r²SCAN with HSE06 band edges gives F replacing O in Zn₂YLaAs₂O₂ (space group P4mm) (at the defect's most favorable μ limit) (remark: further charges may be stable) a formation energy with Fermi level in mid gap of 0.36 eV.

r²SCAN with HSE06 band edges gives Zr replacing La in La₂O₂Se (lanthanum oxyselenide) (space group P3̄m1) (at the defect's most favorable μ limit) a formation energy with Fermi level in mid gap of -0.20 eV.

r²SCAN with HSE06 band edges predicts that interstitial Ge in CaGe2O5 (space group Pbam) (in the growth that favours it most) (remark: further charges may be stable) has a formation energy with Fermi level in mid gap of 2.65 eV.

r²SCAN with HSE06 band edges predicts that Ti replacing Nb in Li₃NbO₄ (lithium orthoniobate) (space group P2/c) (at the defect's most favorable μ limit) (remark: further charges may be stable) has a formation energy with Fermi level in mid gap of -0.05 eV.

r²SCAN with HSE06 band edges gives antisite Sr on the Bi sublattice in SrBi₆O₂₀P₄ (space group P1̄) (Wyckoff 2i, x = 0.44, y = 0.79, z = 0.08, growth conditions giving the defect its lowest formation energy) (remark: further charges may be stable) a formation energy with Fermi level in mid gap of -0.14 eV.

r²SCAN+rVV10 with HSE06 band edges predicts that Mo on V's site in ScVTe2O8 (space group P21/c) (in the growth that favours it most) has a formation energy with Fermi level in mid gap of -0.28 eV.

r²SCAN+rVV10 with HSE06 band edges predicts that Mn replacing Zn in stannite ZnCu₂SiTe₄ (at the defect's most favorable μ limit) has a formation energy with Fermi level in mid gap of 0.11 eV.

r²SCAN with HSE06 band edges gives Mo on V's site in V2O3(SeO4)2 (space group C2/c) (in equilibrium with the phases into which the crystal would decompose) a formation energy with Fermi level in mid gap of -0.24 eV.

r²SCAN with HSE06 band edges gives Cl replacing O in Ca₂Ge₇O₁₆ (space group P4̄b2) (Wyckoff 8i, x = 0.07, y = 0.86, z = 0.34, growth conditions giving the defect its lowest formation energy) a formation energy with Fermi level in mid gap of 0.43 eV.

r²SCAN with HSE06 band edges predicts that W replacing Nb in NbCsB₂O₆ (space group Pmn2₁) (at the defect's most favorable μ limit) has a formation energy with Fermi level in mid gap of -0.84 eV.

r²SCAN with HSE06 band edges gives interstitial Zr in Ba3Zr2O7 (space group I4/mmm) (in the growth that favours it most) (remark: further charges may be stable) a formation energy with Fermi level in mid gap of -0.88 eV.

r²SCAN with HSE06 band edges gives Nb replacing Hf in ordered CaHf₀.₅Zr₀.₅O₃ (space group P2₁/c) (at the defect's most favorable μ limit) (remark: further charges may be stable) a formation energy with Fermi level in mid gap of -1.02 eV.

r²SCAN with HSE06 band edges predicts that interstitial H in Ba3Sc4O9 (space group R-3m) (in the growth that favours it most) has a formation energy with Fermi level in mid gap of 1.01 eV.

r²SCAN with HSE06 band edges gives Al replacing Si in BaSiF₆ (barium fluorosilicate) (space group R3̄m) (at the defect's most favorable μ limit) (remark: further charges may be stable) a formation energy with Fermi level in mid gap of -1.84 eV.

r²SCAN with HSE06 band edges gives Mn on Hf's site in HfO2 (space group Pca21) (in the growth that favours it most) (remark: further charges may be stable) a formation energy with Fermi level in mid gap of 0.55 eV.

r²SCAN with HSE06 band edges gives antisite Rb on the Tb sublattice in YTbRb₂O₄ (space group P3̄m1) (at the defect's most favorable μ limit) (remark: further charges may be stable) a formation energy with Fermi level in mid gap of 0.40 eV.

r²SCAN with HSE06 band edges gives Al replacing Zn in Mo₂Zn₃O₉ (space group P2₁/m) (2a site (0, 0, 0), most favorable growth conditions for the defect) (remark: further charges may be stable) a formation energy with Fermi level in mid gap of 0.15 eV.

r²SCAN with HSE06 band edges predicts that interstitial F in rutile MgF2 (space group P42/mnm) (in the growth that favours it most) has a formation energy with Fermi level in mid gap of 0.96 eV.

r²SCAN with HSE06 band edges gives a Nb interstitial in monoclinic yttrium niobate (at the defect's most favorable μ limit) a formation energy with Fermi level in mid gap of 0.85 eV.

r²SCAN with HSE06 band edges predicts that Mn replacing Ga in beta-sodium gallate (at the defect's most favorable μ limit) has a formation energy with Fermi level in mid gap of 1.15 eV.

r²SCAN with HSE06 band edges predicts that a vanadium interstitial in VSr₂N₃ (space group C2/c) (at the defect's most favorable μ limit) has a formation energy with Fermi level in mid gap of 1.85 eV.

r²SCAN with HSE06 band edges predicts that Sc on Si's site in thortveitite (Sc2Si2O7) (space group C2/m) (in the growth that favours it most) has a formation energy with Fermi level in mid gap of 1.48 eV.

r²SCAN with HSE06 band edges predicts that Co on Mg's site in SrLaMgTaO6 (space group Pc) (in the growth that favours it most) (remark: further charges may be stable) has a formation energy with Fermi level in mid gap of 0.20 eV.

r²SCAN with HSE06 band edges gives a Zn interstitial in ilmenite-type zinc metatitanate (at the defect's most favorable μ limit) (remark: further charges may be stable) a formation energy with Fermi level in mid gap of 0.03 eV.

r²SCAN with HSE06 band edges predicts that Eu replacing Ba in BaAl(BO₃)F₂ (BABF) (space group P6̄2c) (at the defect's most favorable μ limit) (remark: further charges may be stable) has a formation energy with Fermi level in mid gap of 0.50 eV.

r²SCAN with HSE06 band edges predicts that Gd replacing Li in LiNbO3-type lithium tantalate (at the defect's most favorable μ limit) (remark: further charges may be stable) has a formation energy with Fermi level in mid gap of -1.83 eV.

r²SCAN+rVV10 with HSE06 band edges predicts that Mn replacing Sc in ScSr₃P₃ (space group P2₁/c) (at the defect's most favorable μ limit) (remark: further charges may be stable) has a formation energy with Fermi level in mid gap of 0.62 eV.

r²SCAN with HSE06 band edges gives Hf replacing Al in wurtzite aluminum nitride (space group P6₃mc) (at the defect's most favorable μ limit) (remark: further charges may be stable) a formation energy with Fermi level in mid gap of 1.13 eV.

r²SCAN with HSE06 band edges predicts that Tm replacing Li in ordered LiTa₀.₅Nb₀.₅O₃ (space group R3) (3a site (0, 0, 0), most favorable growth conditions for the defect) (remark: further charges may be stable) has a formation energy with Fermi level in mid gap of -1.50 eV.

r²SCAN with HSE06 band edges predicts that Pm replacing Ba in TiBa₄N₄ (space group P1̄) (2i site, fractional coordinates 0.21, 0.01, 0.06, in equilibrium with the competing phases the host would decompose into) (remark: further charges may be stable) has a formation energy with Fermi level in mid gap of 0.25 eV.

r²SCAN with HSE06 band edges gives Cl replacing O in SrZnO₂ (strontium zinc oxide) (space group Pnma) (4c site (0.26, 0.25, 0.46), most favorable growth conditions for this defect) a formation energy with Fermi level in mid gap of 0.68 eV.

r²SCAN with HSE06 band edges gives Si replacing vanadium in V₃LaO₉ (space group P2₁/m) (Wyckoff site 2e at 0.74, 0.25, 0.35, growth conditions giving the lowest defect formation energy) a formation energy with Fermi level in mid gap of 1.86 eV.